Calculated properties

the reaction Rh(EtCp)(cod)* → Rh(cyclo[CCH2CH2CHCHCH2CH2CH])(EtCp)* + H* on Rh(100), cod: 1,5-cyclooctadiene by harmonic transition-state theory on RPBE//rev-vdW-DF2 (remark: the path may rise further; only an estimate, as no saddle converged; further bonds break past the saddle) → log10 of the reaction probability per collision from the gas (300 °C) -6.9